1. α-cristobalite SiO2(101) with 4.9 single silanols per nm², band of the bend of CH bonded to two C and Ru (mixed with the C-C stretch of CH bonded to two C and Ru; the highest in wavenumber of 3 such; 2 modes per cell) at the reacting site before the step O-Ru(EtCp)* + N2H4 → O-Ru(NHNH2)* + EtCpH (earlier: Ru(EtCp)(dmpd) binds at O-H and loses dmpd as Hdmpd; dmpd = 2,4-dimethylpentadienyl), 1.6 nm² cell: PBEsol (remark: not checked against measurements; another conformer than in r2SCAN+rVV10; rough, from few k-points) total in-plane IR intensity per cell (both components added) 3.2 km/mol